Computed values

wurtzite AlN with Ca on 4.17% of the cation sites and Hf on 4.17% of the cation sites, stress-free, one quasi-random Al44Ca2Hf2N48 cell by r²SCAN+rVV10 -> ε_11^S (static, ⊥ c) 8.19, clamped static relative permittivity along the c axis 10.11
hydrolytic Si–O bond scission by H3O⁺ in aqueous acid for silicon oxynitride modeled as the Si(NH2)3-OSiH3 cluster, 3 further explicit waters, etchant at 1 mol/L, associative path by ωB97M-V/SMD//B3LYP-D4 (remark: this method missed its lab check; the change with temperature is unreliable; probably overstates the barrier, as another protonated group would leave first) -> Δ‡G at 80 °C (greatest increase from the reactants or any preceding local minimum) 104.9 kJ mol⁻¹, log10 of the pseudo-first-order Eyring rate constant per bond in s⁻¹ at 80 °C and 1 mol/L etchant -2.6, Δ‡G at 160 °C (greatest increase from the reactants or any preceding local minimum) 107.0 kJ mol⁻¹, log10 of the pseudo-first-order Eyring rate constant per bond in s⁻¹ at 160 °C and 1 mol/L etchant 0.1
c-silicon, B substitutional neighboring interstitial C, charge +1, C3v symmetry, atom: the defect's C, with 1 B and 3 Si as neighbours by r²SCAN (remark: the structure may be metastable in r2SCAN) -> on-site force constant along the stiffest axis (all other atoms fixed) 41.4 eV/Å², middle eigenvalue of the on-site force-constant matrix with all other atoms held fixed 9.23 eV/Å², on-site force constant along the softest direction (all other atoms fixed) 8.62 eV/Å²
pristine molybdenum (110) substrate, surface Mo atom (bonded to 10 Mo, and to Cl of the adsorbate; level with the adsorbate-free surface's top heavy atom; one of 6 alike) beside reacted Cl2 (split into 2 × Cl (on Mo)), coverage 0.89 per nm² by r²SCAN ΔSCF on r²SCAN+rVV10 geometries (remark: other products may be lower) -> Mo 3d5/2 BE (vs. E_F, one-point calibration to experiment) 227.74 eV, molybdenum 3d5/2 core-electron binding energy shift (ΔCEBE) from the same level in the substrate -0.15 eV, initial-state contribution to the Mo 3d5/2 core-level shift relative to the substrate peak 0.01 eV, final-state (screening) contribution to the Mo 3d5/2 binding energy shift from the substrate line -0.16 eV
PdY [Cmcm, orthorhombic], (101) top surface, current in that plane and perpendicular to [10-1], single crystal with fully diffuse surfaces by r²SCAN + a Boltzmann size-effect model (remark: not checked against measurements; its bulk resistivity comes from a calculation that missed its lab check) -> thin-film resistivity at 295 K and 5 nm thickness 57.2 μΩ·cm, thin-film resistivity at 295 K and 10 nm thickness 41.7 μΩ·cm, thin-film resistivity at 295 K and 20 nm thickness 33.8 μΩ·cm
gas-phase reaction SiF3(OAc) → SiF3 + OAc by a collision-limit estimate on PBE0-D3(BJ) (remark: not checked against measurements) -> upper-bound log10 k(p→∞) at 200 °C, with k in s⁻¹ -34.7, upper-bound log10 k(p→∞) at 300 °C, with k in s⁻¹ -25.2, upper-bound log10 k(p→∞) at 400 °C, with k in s⁻¹ -18.6
β-Si3N4(0001) with 6.0 NH2 and 6.0 NH per nm², reaction N-Ta(NMe2)4* + NH3 → N-Ta(NH2)(NMe2)3* + HNMe2 (co-reactant's ligand exchange; following N-H* + Ta(NMe2)5 → N-Ta(NMe2)4* + HNMe2; the grafted Ta is bonded to one NH of the surface), 1.50 nm² cell by r²SCAN+rVV10 -> Bader partial charge of the reacting tantalum atom at the transition state 2.73 e, Bader partial charge of the reacting hydrogen atom at the transition state 0.49 e
4H-SiC [P63mc], C on Si's site next to Si on C's site, 4H polytype, charge 0, Cs symmetry by RPBE at r²SCAN's lattice -> average C–C bond length over 3 bonds to the defect C 1.648 Å, d(Si–C) at the defect 1.851 Å
chlorine substituting for oxygen in amorphous InGaZnO4 generated with a cooling rate of 270 K/ps, at an O site originally bonded to Ga at 1.84 Å, Zn at 2.05 Å, In at 2.14 Å, Zn at 2.18 Å by HSE06 (relaxed in HSE06) (remark: a learned potential made the glass; not checked against measurements; one site in one model) -> (+/−) CTL below the CBM -0.41 eV
amorphous In-Ga-Zn-O (In:Ga:Zn = 1:1:4), O atom (bonded to 1 In and 3 Zn; 3.44 Å from the defect) at interstitial H (charge +1; as a hydroxyl; nearest metals Zn at 2.5 Å, Zn at 2.5 Å, Zn at 2.6 Å, Zn at 2.7 Å and Ga at 3.2 Å) by r²SCAN (remark: not checked against measurements; a learned potential made the glass; without the cell's charged background, about 0.2 eV higher per unit of positive charge; with the core hole its sign may differ) -> initial-state oxygen 1s core-electron binding energy minus its mean value in the film without defects 0.11 eV, O 1s BE shift (initial state only, same atom, defective minus pristine) 0.33 eV
gaseous WO2H(OiPr)⁺, doublet, cation of: hydrido(isopropoxo)dioxotungsten by ωB97X-D3(BJ) -> Hirshfeld charge on W 0.92 e, Hirshfeld net atomic charge of each oxygen atom bonded only to the central tungsten atom -0.26 e, Hirshfeld charge of the monatomic H ligand on the W center -0.04 e, total Hirshfeld charge of the OCH(CH₃)₂ fragment 0.62 e, Hirshfeld spin population on the W atom -0.01, Hirshfeld spin density on each terminal O of the central W atom 0.03
W [Im-3m], free-standing 1.11 nm thick (100) film, 7 atomic layers, 300 K, current along [001] by PBEsol on rescaled r²SCAN geometries (remark: not checked against measurements; the relaxation wasn't fully converged; functionals differ widely on its moments) -> width-normalised Sharvin conductance G_Sh/W 13.7 G₀/nm, G_ballistic/A 0.960 ×10¹⁵ S/m², ballistic conductance per unit area relative to bulk 0.970, conductivity ratio σ/σ_bulk assuming equal, constant relaxation times 0.512
the gas-phase dissociation VBr → V + Br by r²SCAN-D4//ωB97X-D3(BJ) (remark: not checked against measurements; includes a large, rough spin-orbit shift; a ground state's spin is unsure) -> BDE(0 K) 4.35 eV
chlorinated (-111)-oriented slab of monoclinic HfO2 with 9.2 × 10¹⁴ chlorine atoms per cm², reaction Hf(NH3)* + 4 Cl* → Hf vacancy + HfCl4(NH3)(g) at a top Hf atom (originally bonded to 4 O and 3 Cl), 1.31 nm² cell by r²SCAN+rVV10 (remark: not checked against measurements; includes the strain of a crowded layer; may include a rearrangement of the surface) -> etch product desorption energy 1.98 eV
N2_i molecule in a-In-Ga-Zn-O at an In:Ga:Zn atomic ratio of 2:1:1, at a site beside a void where it rests at charge 0 as an N2 molecule, with N bonded to In at 2.43 Å, and N bonded to no metal, Fermi level at the conduction band minimum, against N2 gas by HSE06 (remark: a learned potential made the glass; not checked against measurements; without dispersion; one site in one model) -> defect formation energy E^f[X^q] for q = 0 2.13 eV
cubic Sc2O3 [Ia-3], N on O's site, in its lowest form at each charge by HSE06 (remark: the supercell may bias an open shell's anisotropy; not checked against measurements) -> formation energy change ΔE_form of the defect in charge state 0 for a -1.5% hydrostatic change in cell volume 40 meV, formation energy change ΔE_form of the defect in charge state 0 for a +1.5% hydrostatic change in cell volume -40 meV, formation energy relative to the unstrained crystal at -2% biaxial strain in the (001) plane, most stable orientation, defect charge 0 -12 meV, formation energy relative to the unstrained crystal at +2% biaxial strain in the (001) plane, most stable orientation, defect charge 0 -97 meV, strain-induced shift in formation energy for the lowest-energy defect orientation, uniaxial stress along [110], -1% strain, q = 0 -4 meV, strain-induced shift in formation energy for the lowest-energy defect orientation, uniaxial stress along [110], +1% strain, q = 0 -28 meV
the reaction Mo(NH3)(OH)* → MoO(NH3)* + H* on Mo/N-terminated β-Mo2N(001) by harmonic transition-state theory on RPBE//rev-vdW-DF2 -> log10 of the forward rate constant in s⁻¹ at 200 °C 4.3, log10 of the forward rate constant in s⁻¹ at 300 °C 5.8, log10 of the forward rate constant in s⁻¹ at 400 °C 6.9, log10 of the reverse reaction rate per site in s⁻¹ at unit coverages and 300 °C -1.4
aqueous conversion of [CoF(OH)(H2O)4] (octahedral, quartet) to [CoF(OH)(H2O)2] (tetrahedral, quartet), balanced by liquid water by r²SCAN-D4/SMD//B3LYP-D4 with no outer waters (remark: not checked against measurements) -> standard Gibbs free energy change at 25 °C -1.6 kJ mol⁻¹
Co at the Rh(111)/TiN(111) coincidence interface with N-terminated TiN, one solute atom per 1.00 nm², matched at 16:13 surface cells, rotated by 13.9°, TiN strained by -0.4% and -0.4% by RPBE (remark: the same calculation in r2SCAN missed its lab check; an idealized interface, with no sites tried inside the TiN) -> change in Griffith work of interfacial separation per solute atom (Rice-Wang, negative if embrittling), solute on the rhodium fracture surface 0.09 eV
otherwise clean Si0.5Ge0.5(001)-2×1, reaction H* + H* → H2(g) (recombinative desorption) at the two atoms of one dimer (Si-H and Si-H), 2.46 nm² cell by RPBE//r²SCAN+rVV10 (remark: not checked against measurements; one random arrangement of the alloy) -> reaction energy with products at infinite separation 1.57 eV, reaction energy ΔE before by-product desorption, products adsorbed 1.60 eV, E_des (product) -0.02 eV
reactant complex of the gas-phase reaction Mo(MeCp)(CO)2(NO) + Si(OH)(NH2)3 → Mo(OSi(NH2)3)(CO)2(NO) + MeCpH, singlet; second reactant: a molecular model of a silanol on nitride; surface modeled: silicon nitride; MeCpH: 1-methylcyclopentadiene by ωB97X-D3(BJ) -> interatomic distance R(Mo-C) for the bond cleaved during the reaction 2.34 Å, Mayer bond order of the Mo–C bond broken in the reaction 1.84, interatomic distance R(H-O) for the bond cleaved during the reaction 0.97 Å, Mayer bond order of the H–O bond broken in the reaction 0.90, molybdenum–oxygen distance for the bond that the reaction forms 3.73 Å, molybdenum-oxygen bond order from Mayer analysis for the bond that the reaction forms 0.00
amorphous Al2O3 with 7.2 OH per nm², H2 adsorbed on a full inhibitor layer of acetic acid (bound by AcOH + OH* → C2H3O2* + H2O; 5.4 per nm²), 1.11 nm² cell by r²SCAN+rVV10 (remark: one patch of a glass that a learned potential made; the reference surface relaxed to a lower form; the slab has a lower form) -> d(H_ads–O_surf), shortest 2.73 Å, net Bader charge on the adsorbed molecule 0.00 e
bare C54-TiSi2(001), reaction Hf(NMe2)4 → C8H23HfN4* + H* (by C-H scission; Hf(NMe2)4 = tetrakis(dimethylamido)hafnium) at a full inhibitor layer of butanethiol (bound by BuSH → C4H9S* + H*; 5.1 per nm²), 1.57 nm² cell by r²SCAN+rVV10 (remark: not checked against measurements; a product has no bond to the surface, and might desorb; the slab has a lower form) -> ΔE_r for forming the adsorbed products from the non-interacting reactants 1.32 eV
bare Co(0001), surface Co atom (bonded to 9 Co, and to B of the adsorbate; level with the adsorbate-free surface's top heavy atom; one of 3 alike) beside reacted BCl3 (split into BCl (on Co) and 2 × Cl (on Co)), coverage 1.19 per nm² by r²SCAN ΔSCF on r²SCAN+rVV10 geometries (remark: its lab check passed, but had no case like this; its calibration, in a metal, may not carry over; other products may be lower; about the mean of a spin-split line) -> Co 2p3/2 BE (vs. E_F, one-point calibration to experiment) 778.40 eV